Crystal; Symmetry; Functional; Remark; Result; measured
cubic zirconium oxide; -; DFT (PBEsol); -; "single-crystal elastic constant C44 81.19 GPa; ν (Hill average) 0.291; polycrystalline longitudinal sound velocity 8.184 km/s; S-wave velocity of the polycrystalline material 4.443 km/s; Debye temperature from elastic wave velocities 666.4 K"; "C44 60 GPa (cubic, single crystal), Poisson's ratio 0.31 (cubic, 298 K); ZrO2 (phase not stated): longitudinal speed of sound 7020 m/s (ceramic, sample density 5.70 g/cm3), transverse speed of sound 3660 m/s (ceramic, sample density 5.70 g/cm3)"
cadmium chromium telluride CdCr₂Te₄; No. 227; DFT (PBEsol); -; "single-crystal elastic constant C44 23.87 GPa; maximum spin magnetic moment on a single atom 2.938 Bohr magnetons"; -
Sr₂AsF; No. 123; DFT (LDA); doubtful; "single-crystal elastic constant C44 21.54 GPa; ν (Hill average) 0.235; polycrystalline longitudinal sound velocity 4.665 km/s; S-wave velocity of the polycrystalline material 2.746 km/s; Debye temperature from elastic wave velocities 311.1 K"; -
RhCuAl intermetallic; No. 156; PET-OMat-S (machine-learned potential); -; "single-crystal elastic constant C44 50.30 GPa; ν (Hill average) 0.322; polycrystalline longitudinal sound velocity 5.388 km/s; S-wave velocity of the polycrystalline material 2.760 km/s; Debye temperature from elastic wave velocities 384.5 K"; -